Calculated properties

The reaction Hf* + 4 F* + TMEDA(g) → Hf vacancy + HfF4(TMEDA)(g) (TMEDA = tetramethylethylenediamine) at a top Hf atom (originally bonded to 6 F) on amorphous HfF₄ model (surface unit cell of 1.39 nm²) was studied in RPBE//r2SCAN+rVV10 (remark: not checked against measurements; one site of one small amorphous model), where its overall reaction energy per atom removed equals -0.28 eV.
Within DD-RSH-CAM, Pd in an interstitial position (Pdᵢ) in InP (remark: a lower state may be missing; this method missed its lab check on levels) is found to have a zero phonon line (electron capture at charge +1) of 1.27 eV, a relaxation energy (electron capture at charge +1) of 0.17 eV, a mean phonon energy (electron capture at charge +1) of 26 meV, a lower bound on the Huang Rhys factor (electron capture at charge +1) of 6.5, a classical barrier to nonradiative capture (electron capture at charge +1) of 1.75 eV and an emission peak if radiative (electron capture at charge +1) of 1.10 eV.
A substitutional Pt impurity at the C site (PtC) in 3C-SiC (F4̄3m) (+2 charge state, excluding phonon scattering by free carriers) was studied in PBEsol (partly with r2SCAN force constants) + T-matrix and Boltzmann transport (remark: the same calculation in r2SCAN missed its lab check on dopants that give free carriers; the defect's scattering is probably a little low; rough, as it's largely extrapolated to long waves; from a small supercell, whose images affect the defect strongly), where its lattice thermal conductivity at 300 K (1e21 defects/cm³) equals 37.4 W/(m K).
Within ωB97X-D3(BJ), the addition VOCl₃(g) + SiH₄(g) → V(SiH₃)(OH)Cl₃(g) is found to have a Hirshfeld charge on the V in the first reactant of 0.45 e, a H-Si distance (reacting bond in the second reactant) of 1.48 Å and a H-Si Mayer bond order (reacting bond in the second reactant) of 0.96.
Within r2SCAN with HSE06 band edges, P on Ge's site in α-quartz GeO2 (P3121) (with the pure elements as reservoirs) (remark: not checked against measurements) is found to have a formation energy with Fermi level in mid gap of -2.44 eV and a most stable charge with Fermi level in mid gap of 1 e.
Within PBEsol ΔSCF on r2SCAN+rVV10 geometries, a C atom (in C4O4W; bonded to O and W) of the adsorbed product of the step W(CO)5* → W(CO)4* + CO* (earlier: W(CO)6 dissociates at its bond to CO) on uncovered (110) face of molybdenum (adsorbed at an areal density of 0.89/nm²) (remark: its lab check passed, but had no case like this; the product may have lower forms) is found to have a core-level C 1s binding energy (from the Fermi level, calibrated to one measured line) of 285.62 eV.
Within ωB97M-V//ωB97X-D3(BJ), Ni(OH)⁻ formation by electron attachment to gas-phase NiCl(OH) with loss of a neutral chlorine atom (remark: not checked against measurements; a ground state's spin is unsure) is found to have a thermochemical threshold energy at 0 K of 3.21 eV.
alpha-Ca was studied in PBEsol + Boltzmann transport, where its electron mean free path at 295 K, as ρλ over the phonon-limited resistivity equals 12.6 nm and its current-weighted electron mean free path at 295 K equals 14.3 nm.
Within rev-vdW-DF2//r2SCAN+rVV10, a full inhibitor layer of trimethylamine (bound by NMe3 → C3H8N* + ½ H2) on clean (111) facet of Cu (surface cell area 1.48 nm², 2.7 molecules nm⁻²) (remark: r2SCAN+rVV10 missed its lab check on layers' densities and losses; the full layer is unfavourable at 200 °C and 100 Pa; this layer may not form) is found to have a mean reaction energy per molecule of 0.33 eV and a reaction energy of putting back the most weakly held molecule of 0.52 eV.
the gas-phase reaction e + TeCl(NH₂) → NH₂⁺ + TeCl + 2e was studied in PBE0-D3(BJ)//ωB97X-D3(BJ) (remark: not checked against measurements), where its thermochemical threshold energy at 0 K equals 13.42 eV.
Within PBEsol on HSE06 geometries, a native Zr interstitial (Zrᵢ) in m-ZrO₂ (charge +1, spin 1/2, about C1 symmetry, nucleus: O with 4 Zr at 2.13 to 2.28 Å, 3.41 Å from the atom with the most spin) is found to have an isotropic ¹⁷O hyperfine coupling a of -7.12 MHz, an axial ¹⁷O hyperfine coupling b (A∥ = a + 2b) of -2.53 MHz, a quadrupole coupling eQVzz/h of ¹⁷O of -0.86 MHz and a net spin on the atom (in its Voronoi cell) of 0.036 electrons.
Within r2SCAN+rVV10, rutile TiO2 with 1 Sn for Ti in 16 formula units (stress-free, space group Fmmm, the ideal rutile cell's axes a ≤ b) (remark: this method missed its lab check; functionals disagree on whether it's polar; undoped rutile TiO2 comes out much too soft) is found to have a soft-mode frequency along a of 35 cm-1, a soft-mode frequency along b of 35 cm-1, a soft-mode frequency along c of 60 cm-1, a soft-mode share of the ionic permittivity along a of 0.48, a soft-mode share of the ionic permittivity along b of 0.48 and a soft-mode share of the ionic permittivity along c of 0.43.
CH2CHO adsorbed on Ru(0001) was studied in r2SCAN+rVV10//rev-vdW-DF2 (remark: the same calculation in rev-vdW-DF2 missed its lab check), where its formation energy (against CH4(g), H2O(g) and H2(g)) equals 1.53 eV.
the gas-phase dissociative ionization e⁻ + HCN → CN + H⁺ + 2 e⁻ (parent molecule: hydrogen cyanide) was studied in CCSD(T)//ωB97X-D3(BJ), where its thermochemical threshold energy at 0 K equals 18.98 eV.
Bis(acetylacetonato)dicarbonylruthenium adsorbed on a full inhibitor layer of acetic acid (bound by AcOH + OH* → C2H3O2* + H2O; 3.4 per nm²), less one molecule per cell, on non-crystalline SiO₂ with 4.1 surface OH groups per square nanometer (1.45 nm² surface unit cell) was studied in rev-vdW-DF2//r2SCAN+rVV10 (remark: not checked against measurements; one patch of a glass that a learned potential made; the slab has a lower form), where its molecular adsorption energy (negative if bound) equals -0.90 eV.
Within r2SCAN+rVV10 on r2SCAN geometries, amorphous MgSiO₃ with one added Na atom (electron chemical potential at midgap) (remark: not checked against measurements; a learned potential made the glass) is found to have a most stable charge state of 1 e.
Within B2GP-PLYP-D3(BJ)//ωB97X-D3(BJ), the gas-phase dissociative ionization e⁻ + HfCpH3 → HfCpH2⁺ + H + 2 e⁻ (remark: not checked against measurements) is found to have a thermochemical threshold energy at 0 K of 9.62 eV.
Within r2SCAN+rVV10, the reaction Si-Si + H2O → Si-OH + H-Si of one molecule with one Si-Si bond in hydrogenated amorphous silicon, with 10% H (modelled as H12Si108) (at one 2.35 Å bond picked as typical, with the attacked Si bonded to 4 Si, and the leaving Si to 4 Si at angles of 98°, 100° and 102° to the bond, in the product) (remark: a learned potential made the glass) is found to have a distance from the attacked Si to the leaving Si of 3.64 Å, a distance from the attacked Si to the molecule's O of 1.68 Å, a distance from the molecule's O to the transferred H of 4.06 Å and a distance from the leaving Si to the transferred H of 1.50 Å.
An In atom (neighbours O at 2.08, 2.11, 2.13, 2.15 and 2.19 Å; nearest metal Ga at 3.14 Å; 5.27 Å from the defect) at an O vacancy (charge +1; the missing O was bonded to 2 Ga and 1 Zn; nearest metals Zn at 1.8 Å, Ga at 1.9 Å, Ga at 2.3 Å, Ga at 2.9 Å and Ga at 3.6 Å) in amorphous 1:2:1 indium-gallium-zinc oxide was studied in LAK on r2SCAN geometries (remark: not checked against measurements; a learned potential made the glass; the isotropic part lacks core polarization; this form is never the stable one in HSE06), where its isotropic ¹¹⁵In hyperfine coupling equals 135 MHz, its principal ¹¹⁵In hyperfine value (smallest in size) equals 128 MHz, its principal ¹¹⁵In hyperfine value (middle in size) equals 129 MHz and its principal ¹¹⁵In hyperfine value (largest in size) equals 147 MHz.
A Ga atom (bonded to 5 O; 3.61 Å from the defect) at an O vacancy (charge 0; the missing O was bonded to 1 In, 1 Ga and 1 Zn; nearest metals Ga at 1.6 Å, Zn at 1.6 Å, In at 2.0 Å, In at 3.5 Å and Ga at 3.6 Å) in amorphous 2:1:2 indium-gallium-zinc oxide was studied in LAK on r2SCAN geometries (remark: such values missed their lab check; a learned potential made the glass), where its quadrupole coupling C_Q of ⁷¹Ga equals 12.9 MHz.
Within r2SCAN, an O atom (neighbours In at 2.11 Å (which has 5 O), In at 2.19 Å (6 O), In at 2.24 Å (5 O), In at 2.33 Å (6 O)) in amorphous 10:1:1 indium-gallium-zinc oxide (pristine structure from quench run 1) (remark: not checked against measurements; a learned potential made the glass) is found to have an initial-state O 1s binding-energy shift (relative to its element's mean in the defect-free film) of 0.12 eV.
Within PBE0-D3(BJ)//ωB97X-D3(BJ), the dissociative (e,2e) reaction of gas-phase CrO₂ leading to neutral CrO and the O⁺ ion (remark: not checked against measurements) is found to have a thermochemical threshold energy at 0 K of 18.76 eV.
Within ωB97M-V//ωB97X-D3(BJ), the gas-phase reaction Si(CH3)2(N(CH3)2)2 + Si(NH2)(OSiH3)3 → Si(CH3)2(N(CH3)2)(NHSi(OSiH3)3) + HN(CH3)2 (second reactant: a molecular model of an amino group on oxide; surface modeled: silicon oxynitride) is found to have a Eckart tunneling factor at the highest transition state (100 °C) of 1, a Eckart tunneling factor at the highest transition state (200 °C) of 1, a Eckart tunneling factor at the highest transition state (300 °C) of 1 and a Eckart tunneling factor at the highest transition state (400 °C) of 1.
Within PBEsol, boron atoms randomly occupying silicon lattice sites in NiSi (Pnma) (c = 3.1/100 per lattice site, or 6% relative to Si sites only) is found to have a shortest distance from B to the nearest B of 2.61 Å, a shortest distance from B to the nearest Si of 2.44 Å, a shortest distance from B to the nearest Ni of 2.04 Å, a shortest distance from Si to the nearest Si of 2.55 Å, a shortest distance from Si to the nearest Ni of 2.23 Å and a shortest distance from Ni to the nearest Ni of 2.46 Å.
Within r2SCAN, Ga-substituted In₂O₃ (Ia-3, 6.25% of the In sublattice, dopant concentration 1.9×10²¹ cm⁻³) (periodic supercell, dopant charge state q = 0, site next to 6 O, undoped r2SCAN cell parameters, site point group -3, SOC not included) (remark: not checked against measurements; another form is close in energy, and other methods may prefer it) is found to have a band velocity relative to the undoped band's (corrected for the array's band folding, conduction band, at the level that one electron per dopant would reach) of 0.99, a spectral weight kept by the unfolded band (conduction band, at the level that one electron per dopant would reach) of 99 %, a share of the band on Ga (conduction band, at the level that one electron per dopant would reach) of 2.1 % and a share of the band on the replaced atom before doping (conduction band, at the level that one electron per dopant would reach) of 3.5 %.
Within r2SCAN on r2SCAN+rVV10 geometries, a surface N atom (bonded to H and Si, and to Si of the adsorbate; donating an H bond to N; level with the adsorbate-free surface's top heavy atom) beside the adsorbed product of the step N-H* + SiMe2(NMe2)2 → N-SiMe2(NMe2)* + HNMe2 on β-Si₃N₄ (0001) with surface densities of 6.0 nm⁻² for NH₂ and 6.0 nm⁻² for NH (adsorbed at an areal density of 0.67/nm²) (remark: the product may have lower forms) is found to have a Bader charge of N (ground state) of -2.02 e and a Bader charge of N (with the core hole, counting its charge) of -1.59 e.
Within PBEsol (partly with r2SCAN force constants) + T-matrix and Boltzmann transport, Cu in an interstitial position (Cuᵢ) in GaP (+1 charge state, 1 × 10²⁰ defects per cm³, excluding phonon scattering by free carriers) (remark: the same calculation in r2SCAN missed its lab check on dopants that give free carriers; the defect's scattering is probably a little low) is found to have a mean phonon-defect scattering rate from the force-constant change alone (0.5 THz) of 0.0044 ns⁻¹, a mean phonon-defect scattering rate from the force-constant change alone (1 THz) of 0.095 ns⁻¹, a mean phonon-defect scattering rate from the force-constant change alone (1.5 THz) of 0.94 ns⁻¹, a mean phonon-defect scattering rate from the force-constant change alone (2 THz) of 14 ns⁻¹ and a mean phonon-defect scattering rate from the force-constant change alone (3 THz) of 28 ns⁻¹.
Within transition-state theory on r2SCAN+rVV10, the reaction MoO2Br2 → MoO2Br* + Br* at a full inhibitor layer of bis(dimethylamino)dimethylsilane (bound by SiMe2(NMe2)2 → SiC4H12N* + C2H6N*; 1.1 per nm²), less one molecule per cell, on clean TiN(100) (1.78 nm² surface unit cell, gas-phase pressure of 10 Pa) (remark: not checked against measurements; its electronic state is in doubt; the product can fall back, so it assumes a further step that takes 1 s; with estimated vibrations) is found to have a log10 of the net rate per site in s⁻¹, ignoring competing reactions (250 °C) of -4.9, a log10 of the net rate per site in s⁻¹, ignoring competing reactions (400 °C) of -3.6 and a log10 of the net rate per site in s⁻¹, ignoring competing reactions (550 °C) of -2.7.
gaseous TiF4(OH2) (name: aquatetrafluorotitanium) was studied in ωB97X-D3(BJ), where its Hirshfeld charge on the Ti atom equals 0.72 e, its least positive Hirshfeld charge on one F atom equals -0.24 e, its most positive Hirshfeld charge on one F atom equals -0.22 e and its Hirshfeld charge on the aqua ligand equals 0.22 e.
the Br⁻ + CHClBr⁺ ion-pair channel of gas-phase CHClBr₂ under electron impact was studied in B2GP-PLYP-D3(BJ)//ωB97X-D3(BJ) (remark: not checked against measurements), where its thermochemical threshold energy at 0 K equals 7.36 eV.
Within PBE0-D3(BJ)//ωB97X-D3(BJ), the gas-phase dissociative electron attachment e⁻ + SF5Cl → SF5 + Cl⁻ (remark: not checked against measurements) is found to have a thermochemical threshold energy at 0 K of -1.14 eV.
atomic C overlayer on the Al-Ru co-terminated (110) face of RuAl (1.01 nm² surface supercell) was studied in r2SCAN+rVV10//rev-vdW-DF2 (remark: not checked against measurements; the slab's lower magnetic state isn't used), where its mean formation energy per adsorbate (1.0 per nm², against CH4(g) and H2(g)) equals 1.28 eV, its mean formation energy per adsorbate (3.9 per nm², against CH4(g) and H2(g)) equals 1.19 eV, its mean formation energy per adsorbate (4.9 per nm², against CH4(g) and H2(g)) equals 1.47 eV, its mean formation energy per adsorbate (5.9 per nm², against CH4(g) and H2(g)) equals 1.69 eV, its mean formation energy per adsorbate (7.9 per nm², against CH4(g) and H2(g)) equals 1.95 eV and its mean formation energy per adsorbate (8.9 per nm², against CH4(g) and H2(g)) equals 2.13 eV.